According to rev-vdW-DF2, the band of the antisymmetric deformation of CH3 bonded to Si (6 modes per cell) at the reacting site before the step O-SiMe3* + HfCl4 → O-HfCl3* + SiMe3Cl (earlier: SiMe3(NMe2) binds at O-H and loses NMe2 as HNMe2) on α-cristobalite SiO2(101) with 4.9 single silanols per nm² (1.6 nm² cell) (remark: not checked against measurements) has an infrared intensity (per cell, field normal to the surface) of 9.1 km/mol.
At the PBEsol level, the band of the Ge-N stretch of N bonded to two C and Ge (mixed with the motion of the slab's own bonds; the lower in wavenumber of 2 such; one mode per cell) at the reacting site after the step Ge-H* + Hf(NEtMe)4 → Ge-NEtMe* + HfH(NEtMe)3 on dimerized Ge(100) slab (2×1 reconstruction, one terminal H per dimer atom) (in-plane cell area of 1.3 nm²) (remark: not checked against measurements; the product may have lower forms; rough, from few k-points) shows an infrared intensity (per cell, summed over both in-plane directions) of 5.1 km/mol.
At the PBEsol level, the band of the antisymmetric Ru-C stretch of CH bonded to two C and Ru (4 modes per cell) at the reacting site after the step RuCp2 → C10H9Ru* + H* (RuCp2 dissociates at a C-H bond of a ring) on Ir(111) with a (2×2) O adlayer at quarter-monolayer coverage in fcc hollows (in-plane cell area of 1.0 nm²) (remark: not checked against measurements; the product may have lower forms) shows an infrared intensity (per cell, field normal to the surface) of 13 km/mol.
According to rev-vdW-DF2, the band of the W-F stretch of F bonded to W (the higher in wavenumber of 2 such; one mode per cell) at the reacting site before the step O-H* + O-WF5* → (O)2WF4* + HF (earlier: WF6 binds at O-H and loses F as HF) on amorphous InGaZnO4 with 6.9 OH per nm² (1.2 nm² cell) (remark: not checked against measurements; one small patch, and a learned potential made the glass) has an infrared intensity (per cell, field normal to the surface) of 9.6 km/mol.
According to PBEsol, the band of the Ge-H stretch of GeH bonded to three Si (one mode per cell) at the reacting site before the step Cl* + H* → HCl(g) (at two neighbouring top atoms (Ge-Cl and Ge-H)) on otherwise H-terminated Si(111) (in-plane cell area of 1.2 nm²) (remark: not checked against measurements) has an infrared intensity (per cell, field normal to the surface) of 12 km/mol.
According to rev-vdW-DF2, the band of the bend of OH bonded to two Hf (the highest in wavenumber of 5 such; one mode per cell) at the reacting site after the step O-H* + TiCl4 → O-TiCl3* + HCl on hydroxylated (-111)-oriented monoclinic HfO2 surface with 2.3 × 10¹⁴ terminal and 2.3 × 10¹⁴ bridging OH per cm² (in-plane cell area of 1.3 nm²) (remark: not checked against measurements; the product may have lower forms) has an infrared intensity (per cell, field normal to the surface) of 0.8 km/mol.
According to r²SCAN+rVV10, the band of the wag of NH2 bonded to Hf and Si (mixed with the twist of NH2 bonded to Hf and Si; the highest in wavenumber of 3 such; one mode per cell) at the reacting site before the step N-H* + N-HfCl3* → (N)2HfCl2* + HCl (earlier: HfCl4 binds at N-H and loses Cl as HCl) on β-Si3N4(0001) surface terminated with 6.0 NH2 and 6.0 NH per nm² (in-plane cell area of 1.5 nm²) (remark: not checked against measurements) has an infrared intensity (per cell, field normal to the surface) of 33 km/mol.
At the r²SCAN+rVV10 level, the band of the bend of OH bonded to two Al and Ru (the 2nd highest in wavenumber of 3 such; one mode per cell) at the reacting site after the step O-H* + RuCp2 → O-Ru(C5H5)* + CpH on hydroxylated (0001) surface of α-Al2O3 at a bridging OH coverage of 15.3 nm⁻² (in-plane cell area of 1.4 nm²) (remark: not checked against measurements; the product may have lower forms) shows an infrared intensity (per cell, field normal to the surface) of 22 km/mol.
At the r²SCAN+rVV10 level, the band of the umbrella of CH3 bonded to N (mixed with the antisymmetric deformation of CH3 bonded to Mo and Si; 2 modes per cell) at the reacting site after the step SiMe3(NMe2) → SiMe3* + NMe2* on bare Mo(110) (1.1 nm² cell) (remark: not checked against measurements; the product may have lower forms) shows an infrared intensity (per cell, field normal to the surface) of 0.3 km/mol.
At the PBEsol level, the band of the symmetric C-H stretch of CH3 bonded to Al (one mode per cell) at the reacting site after the step AlMe3 → AlMe2* + Me* on Rh(111) with no preadsorbed species (in-plane cell area of 1.0 nm²) (remark: not checked against measurements; the product may have lower forms) shows an infrared intensity (per cell, field normal to the surface) of 2.7 km/mol.
At the PBEsol level, the band of the antisymmetric C-H stretch of CH3 bonded to N (the lower in wavenumber of 2 such; 5 modes per cell) at the reacting site after the step Si-H* + Hf(NEtMe)4 → Si-Hf(NEtMe)3* + HNEtMe on Si0.5Ge0.5(100)-(2×1):H (one H bonded to each dimer atom) (in-plane cell area of 1.2 nm²) (remark: not checked against measurements; one random arrangement of the alloy; the product may have lower forms; rough, from few k-points) shows an infrared intensity (per cell, summed over both in-plane directions) of 270 km/mol.
According to rev-vdW-DF2, the band of the Ru-F stretch of F bonded to Ru and W (2 modes per cell) at the reacting site after the step WF4* → WF3* + F* (earlier: WF6 dissociates at its bond to F, then the fragment gives F to the face) on Ru(0001) with no preadsorbed species (in-plane cell area of 1.0 nm²) (remark: not checked against measurements; the product may have lower forms) has an infrared intensity (per cell, field normal to the surface) of 7.5 km/mol.